intermetallic Ag3Al5 (Cm, monoclinic), -2% (001) biaxial strain by optPBE-vdW -> calculated bandgap 0.0 eV
Te (P3_121, trigonal), uniaxially strained by +2.4% along [0001] by BLYP -> calculated bandgap 0.3 eV [observed: unstrained Te (hexagonal, P3121): band gap = 0.33 eV]